Simulation summary

ωB97M-V//ωB97X-D3(BJ) gives the gas-phase protolysis SiH3N(CH3)2 + CH3CH(CH3)OH → SiH2(N(CH3)2)(OCH(CH3)2) + H2 (remark: this method missed its lab check on activation energies) an activation enthalpy at 298 K (from separated reactants, singlet path) of 106.5 kJ/mol.

HSE06 on r2SCAN geometries gives an O atom (bonded to 3 Ga; 3.09 Å from the defect) at an O vacancy (charge 0; the missing O was bonded to 1 In, 1 Ga and 1 Zn; nearest metals Ga at 1.5 Å, In at 1.6 Å, Zn at 2.2 Å, Ga at 3.3 Å and Ga at 3.6 Å) in amorphous multicomponent oxide with In, Ga and Zn cations in a mole ratio of 1:4:1 (remark: such values missed their lab check; a learned potential made the glass) a quadrupole coupling C_Q of ¹⁷O of 5.66 MHz.

HSE06 on r2SCAN geometries predicts that an In atom (bonded to 6 O; 3.24 Å from the defect) at interstitial H (charge -1; as a hydroxyl; nearest metals Zn at 2.3 Å, In at 2.5 Å, Ga at 2.8 Å, In at 3.0 Å and Zn at 3.2 Å) in amorphous In-Ga-Zn oxide (In:Ga:Zn = 5:1:6) (remark: such values missed their lab check, which had only other elements; a learned potential made the glass; it may ionize in a larger cell; metals trap two of the electrons, and in HSE06 such forms are almost never as stable as charge +1; includes a lasting rearrangement of the glass; the sign means little, as η is near 1) has a quadrupole coupling C_Q of ¹¹⁵In of -120 MHz.

r2SCAN+rVV10 gives one Ar atom in amorphous GeO2 (at one cell's bottleneck, in a ring of 7 Ge and 7 O atoms, centred 2.36 Å from the nearest atom of the undisturbed glass, closest contact Ar to O 2.77 Å) (remark: not checked against measurements; a learned potential made the glass) a barrier to permeation (highest point of the easiest path through the glass, relative to the free gas) of 0.55 eV, a barrier to diffusion (highest point of the easiest path through the glass, relative to the lowest site) of 0.79 eV and a zero-point correction to the barrier to permeation of 0.02 eV.

HSE06 on r2SCAN geometries predicts that an O atom (bonded to 3 In; 2.94 Å from the defect) at an O vacancy (charge 0; the missing O was bonded to 2 In and 1 Ga; nearest metals In at 1.6 Å, Ga at 1.7 Å, In at 2.6 Å, In at 3.3 Å and In at 3.6 Å) in amorphous indium-gallium oxide (2:1 In:Ga) (remark: such values missed their lab check; a learned potential made the glass) has a quadrupole coupling C_Q of ¹⁷O of 5.90 MHz.

optB88-vdW//rev-vdW-DF2 predicts that the reaction Co(EtCp)2* → Co(cyclo[C(CHCH3)CHCHCHCH])(EtCp)* + H* on Co/Si-terminated CoSi2(110) (remark: the same calculation in rev-vdW-DF2 missed its lab check) has an activation barrier from the adsorbed reactant of 1.03 eV and an energy of the transition state relative to the gas-phase reactant of -0.86 eV.

r²SCAN gives an O atom (bonded to 4 Zn; 2.97 Å from the defect) at interstitial H (charge -1; as H on metal; nearest metals Zn at 1.7 Å, Zn at 1.8 Å, Zn at 1.9 Å, Zn at 2.6 Å and Zn at 3.3 Å) in amorphous Ga-Zn oxide (Ga:Zn = 1:2) (remark: such values missed their lab check; a learned potential made the glass; usually not the lowest form at this charge) a quadrupole coupling C_Q of ¹⁷O of 3.66 MHz and a field-gradient asymmetry η of 0.47.

LDA gives Ba-doped antipolar orthorhombic Pbca Hf$_{0.5}$Zr$_{0.5}$O$_{2}$ with 3.12% Ba on the cation sites and 1.56% charge-compensating O vacancies on the O sites (in-plane cell vectors of the polar phase's (001) plane scaled by -2% biaxial strain, own orientation of lowest energy, one special quasi-random Zr$_{16}$Hf$_{15}$BaO$_{63}$ cell) (remark: not checked against measurements) an energy relative to the polar Pca21 film of -45.2 meV per formula unit.

HSE06 on r2SCAN geometries gives an extra Ir atom in amorphous CaMgSi2O6 (charge 0, mean over cells) (remark: not checked against measurements; a learned potential made the glass) a barrier to migrate 10 Å from its lowest site of 2.54 eV.

ωB97M-V/SMD//B3LYP-D4 with no outer waters gives aqueous [LaF2(OH)(H2O)5] (distorted square antiprismatic, singlet) an intrinsic atomic orbital charge on La of 1.68 e, a mean intrinsic atomic orbital charge per F ligand of -0.70 e, a mean intrinsic atomic orbital charge per water ligand of 0.06 e, an intrinsic atomic orbital charge on the hydroxide ligand of -0.60 e and an intrinsic atomic orbital charge on the most positive H of 0.425 e.

r²SCAN gives a Zn atom (neighbours O at 1.93, 2.02, 2.02 and 2.27 Å; H at 1.88 Å; nearest metal Zn at 2.96 Å; 1.88 Å from the defect) at an O vacancy with one H 2.3 Å away (charge 0; as H on metal; the missing O was bonded to 1 Ga and 2 Zn; the metals nearest to the vacant site are Ga at 1.6 Å, Zn at 2.0 Å, Zn at 2.7 Å, Ga at 3.0 Å and Ga at 3.7 Å) in amorphous InGaZnO$_{4}$ with a low mass density of 5.53 g cm⁻³ (remark: a learned potential made the glass; the structure isn't a minimum in HSE06; it may ionize in a larger cell; this form is never the stable one in HSE06) a net s spin on the atom (in its PAW sphere) of 0.004 electrons, a net p spin on the atom (in its PAW sphere) of 0.009 electrons and a net d spin on the atom (in its PAW sphere) of 0.013 electrons.

PBEsol on r2SCAN geometries predicts that interstitial Pd in Ta in P42/mnm (remark: not checked against measurements) has a solution energy (against bulk Pd) of 2.45 eV.